We ran r2SCAN with HSE06 band edges on Ca on Na's site in KNa2P3O9 (P-1) (site 2i at 0.23 0.93 0.83) and found that its (-/+) transition level above the valence band is 4.68 eV and its (-/+) transition level below the conduction band is 2.48 eV.
We ran HSE06 on Se_Te in Rb2Te3 (Pnma, no. 62) (site 4c at 0.01 0.25 0.7) and found that its (2-/0) transition level above the valence band is 1.36 eV and its (2-/0) transition level below the conduction band is 0.03 eV.
We ran HSE06 on Y on Ca's site in CaH2P2O7 (C2/c) and found that its (-/+) transition level above the valence band is 5.54 eV and its (-/+) transition level below the conduction band is 2.16 eV.
When Hf_Sc in CuScHfS4 (Imma, no. 74) is calculated with HSE06 (remark: further charges may be stable), the (0/+) donor level above the valence band is 0.90 eV and the (0/+) donor level below the conduction band is 0.00 eV.
When C_Si-Mg_Si in β-Si3N4 is calculated with r2SCAN (remark: some electrons of C_Si–Mg_Si(-4) may be the host's own; C_Si–Mg_Si(-4) may not be converged), the (4-/2-) transition level above the valence band is 4.35 eV.
We ran r2SCAN with HSE06 band edges on Mg_Li in β-Li3TaO4 (site 8f at 0.04 0.1 0.13) (remark: further charges may be stable) and found that its (0/+) donor level above the valence band is 4.85 eV and its (0/+) donor level below the conduction band is 1.36 eV.
When Co_Zr in wurtsalt ZnZrN2 is calculated with HSE06, the (-/3+) transition level above the valence band is 0.39 eV, the (-/3+) transition level below the conduction band is 2.82 eV, the (2-/-) double acceptor level above the valence band is 0.91 eV and the (2-/-) double acceptor level below the conduction band is 2.29 eV.
We ran HSE06 on V_Si in BaY2Si2O7F2 (P-1, no. 2) (site 2i at 0.27 0.93 0.22) and found that its (+/2+) double donor level above the valence band is 0.95 eV, its (+/2+) double donor level below the conduction band is 5.98 eV, its (0/+) donor level above the valence band is 1.57 eV, its (0/+) donor level below the conduction band is 5.36 eV, its (2-/0) transition level above the valence band is 2.81 eV and its (2-/0) transition level below the conduction band is 4.12 eV.
We ran r2SCAN with HSE06 band edges on F_Se in Cu2CdGeSeS3 (Cm, no. 8) (remark: further charges may be stable) and found that its (-/+) transition level above the valence band is 0.96 eV and its (-/+) transition level below the conduction band is 0.45 eV.
When F_O in AgCuO2 (C2/m, no. 12) is calculated with r2SCAN with HSE06 band edges, the (0/+) donor level above the valence band is 0.49 eV and the (0/+) donor level below the conduction band is 0.40 eV.
We ran r2SCAN+rVV10 with HSE06 band edges on Al_Mg in BaMg2P2 (P-3m1, no. 164) and found that its (0/+) donor level above the valence band is 1.76 eV and its (0/+) donor level below the conduction band is 0.03 eV.
When V_Sc in Sr2BiScO6 (P21/c, no. 14) is calculated with r2SCAN with HSE06 band edges, the (2+/3+) triple donor level above the valence band is 0.54 eV, the (2+/3+) triple donor level below the conduction band is 3.15 eV, the (+/2+) double donor level above the valence band is 1.06 eV, the (+/2+) double donor level below the conduction band is 2.64 eV, the (0/+) donor level above the valence band is 1.53 eV and the (0/+) donor level below the conduction band is 2.17 eV.
When Mo_i in Sc6MoO12 (R-3, no. 148) is calculated with HSE06, the (2+/3+) triple donor level above the valence band is 3.42 eV and the (2+/3+) triple donor level below the conduction band is 0.37 eV.
When Ti_Hf-V_Si in HfSiO4 (I41/amd, no. 141) is calculated with r2SCAN (remark: Ti_Hf–v_Si(-4) may not be converged; the host may rearrange around Ti_Hf–v_Si(-5); Ti_Hf–v_Si(-5) may not be converged; Ti_Hf–v_Si can rearrange into a lower defect), the (5-/4-) transition level above the valence band is 5.41 eV.
When Ga_Al in sapphire (Al2O3) is calculated with PBE0 (remark: some electrons of Ga_Al(-2) may be the host's own), the (2-/0) transition level above the valence band is 7.88 eV.
When F_O in BiCuO2 (P21/m, no. 11) (site 2e at 0.12 0.25 0.7) is calculated with HSE06, the (-/+) transition level above the valence band is 1.64 eV and the (-/+) transition level below the conduction band is 0.19 eV.